DFT results

formula, symmetry, system, method, remark, result, observed
fcc Ni, -, -, r²SCAN, -, density of states N(E) averaged over approximately E_F ± 0.2 eV 1.264 states/eV per atom; mean magnitude of the group velocity on the Fermi surface 3.462 10⁵ m/s; spin polarization near the Fermi level -77.62 %; maximum atom-resolved spin moment 0.759 μB, "ordered moment 0.6 μB (fcc, for Ni, 0 K, neutron diffraction)"
Si4 Ti1 V1, Amm2, +3.6% biaxial strain in the (001) plane, LDA (VWN), -, density of states N(E) averaged over approximately E_F ± 0.2 eV 0.546 states/eV per atom, -
Pd2HgCoO4, C2/m, -, WC, -, density of states N(E) averaged over approximately E_F ± 0.2 eV 0.456 states/eV per atom, -
C2 Ta1 V1, P4/mmm, on the lattice of TaNbC2, PBE, -, density of states N(E) averaged over approximately E_F ± 0.2 eV 0.564 states/eV per atom; mean magnitude of the group velocity on the Fermi surface 4.769 10⁵ m/s, -
SrCo2ZrO6, P4/mmm, -, PBEsol, doubtful, density of states N(E) averaged over approximately E_F ± 0.2 eV 0.439 states/eV per atom, -
Sr2NbTiO6, P4/mmm, -1.6% uniaxial strain along [001], AM05, -, density of states N(E) averaged over approximately E_F ± 0.2 eV 0.200 states/eV per atom, -
Co1 Fe2 Ni4 Pd1, Pmmm, -2.25% uniaxial strain along [010], PBEsol, -, density of states N(E) averaged over approximately E_F ± 0.2 eV 0.710 states/eV per atom; spin polarization near the Fermi level -58.66 %; maximum atom-resolved spin moment 2.834 μB; energy relative to the unstrained structure 3.712 meV/atom; uniaxial tensile stress (negative in compression) -4.591 GPa, -
Co1 Cu1, P6̄m2, -, PBE, -, density of states N(E) averaged over approximately E_F ± 0.2 eV 0.980 states/eV per atom; mean magnitude of the group velocity on the Fermi surface 3.212 10⁵ m/s; spin polarization near the Fermi level -65.57 %; maximum atom-resolved spin moment 1.590 μB, -
Ga4 La2 Ni1 Pd1, Amm2, -, LDA, -, density of states N(E) averaged over approximately E_F ± 0.2 eV 0.674 states/eV per atom, -
Cu1 In1 S1 Se1, P3m1, -, LDA, -, density of states N(E) averaged over approximately E_F ± 0.2 eV 0.194 states/eV per atom; mean magnitude of the group velocity on the Fermi surface 2.700 10⁵ m/s, -
half-Heusler MgCuSb, -, -, PBE, -, density of states N(E) averaged over approximately E_F ± 0.2 eV 0.144 states/eV per atom, -
antiperovskite Mn₃GaC, -, -, r²SCAN, -, density of states N(E) averaged over approximately E_F ± 0.2 eV 0.821 states/eV per atom; spin polarization near the Fermi level -54.64 %; maximum atom-resolved spin moment 2.243 μB, "ordered moment 1.8 μB (cubic perovskite type, for Mn, 4.2 K, antiferromagnetic state, neutron diffraction)"
MgPdF4, Cmmm, +2% biaxial strain in the (010) plane, PBE, -, density of states N(E) averaged over approximately E_F ± 0.2 eV 0.895 states/eV per atom; energy relative to the unstrained structure 5.031 meV/atom; mean in-plane normal stress in the tension-positive convention 3.273 GPa, -
Co1 Ni1 Si2, P2₁, on the lattice of IrCoSi2, PBE, -, density of states N(E) averaged over approximately E_F ± 0.2 eV 0.483 states/eV per atom, -
C15 MgCu₂, -, -, PBE+D3, -, density of states N(E) averaged over approximately E_F ± 0.2 eV 0.409 states/eV per atom, -
As2 Si4 V3, C222, -, PBEsol, -, density of states N(E) averaged over approximately E_F ± 0.2 eV 0.395 states/eV per atom, -